First-principles data

[HSE06 on r2SCAN geometries] amorphous InGaZnO4 of low density (5.24 g/cm³), O atom (bonded to 1 In and 2 Zn at 1.85 to 2.12 Å), defect-free, quenched sample 1 (remark: such values missed their lab check; a learned potential made the glass): ¹⁷O quadrupolar coupling constant C_Q = 4.76 MHz